Simulation summary

We ran QSGW with the vertex on CdAlSbS (space group R3m) and found that its band gap by QSGW with the vertex is 1.38 eV and its least direct gap by QSGW with the vertex is 1.38 eV.